Calculated properties

bare W(110) slab, reaction Hf(NEtMe)4 → C12H31HfN4* + H* (by C-H scission; Hf(NEtMe)4 = tetrakis(ethylmethylamido)hafnium) at a full inhibitor layer of aniline (bound by aniline → C6H6N* + ½ H2; 2.7 per nm²), supercell area of 1.48 nm²; r2SCAN+rVV10; q_Bader of the reacting W atom at the transition state: 0.14 e; q_Bader of the reacting C atom at the transition state: 0.49 e; q_Bader of the reacting H atom at the transition state: -0.32 e
amorphous WO3 with 4.1 OH per nm² (a model of tungsten's native oxide), reaction C5H13O3Si* + H* → C5H14O3Si at a full inhibitor layer of trimethoxy(propyl)silane (bound by Si(nPr)(OMe)3 + H* → SiC5H13O2* + CH4O; 2.0 per nm²), 1.46 nm² cell; r2SCAN+rVV10 (remark: one patch of a glass that a learned potential made; the reference surface relaxed to a lower form); q_Bader of the reacting W atom at the transition state: 3.12 e; q_Bader of the reacting H atom at the transition state: 0.65 e